DFT results

Task: estimate the r2SCAN+rVV10 result for tetragonal (P42/nmc) HfO2 with Sc on 12.5% of the cation sites and compensating vacancies on 3.12% of the O sites (clamped to the polar phase's (111) plane at -2% biaxial strain, in its own lowest orientation, one quasi-random Hf28Sc4O62 cell) (remark: the tetragonal cell is distorted, and is tetragonal only on average).
Answer: mass density ρ 9.827 g/cm3 and effective polar phonon frequency 255 cm^-1

Task: estimate the r2SCAN+rVV10 result for wurtzite-type ZnO with Mg substituting 25% of the cations in c-axis-oriented columns (unstrained Zn36Mg12O48 supercell).
Answer: mass density ρ 5.041 g/cm3, effective polar phonon frequency perpendicular to c 433 cm^-1 and effective polar optical phonon frequency parallel to the c axis 402 cm^-1

Task: estimate the rev-vdW-DF2 result for AsF5(s) (molecular crystal, space group P63/mmc, Z = 2 in the primitive cell).
Answer: D_calc 3.079 g/cm3, lattice constant a 5.767 Å, lattice constant c 6.363 Å and lowest non-acoustic phonon frequency at the Gamma point 13 cm^-1

Task: estimate the r2SCAN+rVV10 result for Mg-Ti co-doped wurtzite GaN with 12.5% Mg and 12.5% Ti on the cation sites (fully relaxed Ga36Mg6Ti6N48 supercell, one special quasi-random structure).
Answer: mass density ρ 5.393 g/cm3, effective polar phonon frequency perpendicular to c 543 cm^-1 and effective polar optical phonon frequency parallel to the c axis 503 cm^-1